Simulation summary

Calculations on the etch step (*Si)SiCl3 + HCl(g) → *SiH + SiCl4(g) (HCl breaking the last Si-Si back bond; once the site has reacted with 2 HCl) on H-terminated Si(111) with one H per top-layer Si atom (1.15 nm² surface cell) with r²SCAN+rVV10 (remark: not checked against measurements; a better way to the gas may need less; other bonds change too; the product probably lies well above its usual form) yield a desorption energy of the gaseous product of 0.33 eV. With HSE06-D3(BJ)//r²SCAN+rVV10 with a CCSD(T) cluster correction, we obtain for the etch step (*O)3Si(CH3) + HF(g) + NH3(g) → (*O)2SiF(CH3) + *OH + NH3(g) (HF breaking the Si-O back bond, with NH3 as the proton's relay) on amorphous SiO2 with 4.1 Si-CH3 per nm² (at the Si that starts bonded to O at 1.61, O at 1.64, O at 1.66 and C at 1.84 Å, whose 1.66 Å bond breaks, 1.45 nm² cell) (remark: not checked against measurements; a better way to the gas may need less; may include the release of crowding strain; one patch of a glass that a learned potential made; one site of one small amorphous model) a desorption energy of the gaseous product of 0.68 eV. Calculations on the reaction O-H* + Ti(OiPr)4 → O-Ti(OiPr)3* + iPrOH (first ligand exchange) on hydroxylated monoclinic HfO₂(1̄11) surface with terminal and bridging OH densities of 2.3 and 2.3 nm⁻², respectively (1.31 nm² surface cell) with RPBE//r²SCAN+rVV10 (remark: not checked against measurements; includes a rearrangement after desorption) yield a desorption energy of the gaseous product of -1.58 eV. With rev-vdW-DF2//r²SCAN+rVV10, we obtain for the reaction GeH4(g) + Cl* → GeH3* + HCl(g) (exchange with a surface group; the two bonds swap partners) at a surface Ge atom next to Si on Cl-terminated Si(001)-(2×1) (2.36 nm² surface cell) (remark: not checked against measurements; includes a rearrangement after desorption) a desorption energy of the gaseous product of -0.17 eV.